Within LAK on r2SCAN geometries, an O atom (bonded to 2 In and 2 Ga; 3.76 Å from the defect) at interstitial H (charge +1; as a hydroxyl; nearest metals Ga at 2.3 Å, Ga at 2.4 Å, In at 2.8 Å, Ga at 3.0 Å and Ga at 3.0 Å) in amorphous In-Ga-O with In:Ga = 1:2 (remark: such values missed their lab check; a learned potential made the glass) is found to have a nuclear quadrupole coupling constant C_Q of ¹⁷O of 2.79 MHz.